Calculated properties

B2 FeCo (Pm$\bar{3}$m), (110)-plane biaxial strain: -1.2% / HISS / lowest zone-centre optic mode frequency (negative when imaginary): 282.9 cm-1
Cu$_3$SbS$_4$ (P$\bar{4}$3m), -1.2% axial strain in the [111] direction / PET-OMat-S (machine-learned potential) / lowest zone-centre optic mode frequency (negative when imaginary): 64.75 cm-1
L21 AlCo$_2$Cr, (001)-plane biaxial strain: -1% / PET-OMat-S (machine-learned potential) / strain energy E$_s$: 1.657 meV atom⁻¹ / average in-plane stress (tensile positive): -2.231 GPa
AlMo (Cmmm) / r2SCAN meta-GGA / transverse wave speed c$_T$ in a polycrystalline solid: 3.634 km/s / Debye temperature from elastic constants: 488.6 K